First-principles data

Task: estimate the transition-state theory on r2SCAN+rVV10 result for the reaction Si-CH3 + NH3 → Si-NH2 + CH4 of one molecule with one Si-CH3 bond in amorphous organosilicate dielectric (SiCOH) averaging 0.33 methyl groups per silicon atom (simulated as Si30C10O55H30) (attack at the Si of one SiO3C1 unit, 1.84 Å bond picked for low saddle-point energy, leaving C attached to 3 H and 1 Si at 107°, 113° and 114° to this bond) (remark: not checked against measurements; the glass is a bond-switching model; may be several orders of magnitude too high; no tunnelling or back reaction).
Answer: log10 of the first-order rate constant in s⁻¹ at 25 °C for a molecule adjacent to the bond -17.8 and log10 per-bond rate (s⁻¹, equilibrated with 1 bar of gas, 25 °C) -24.9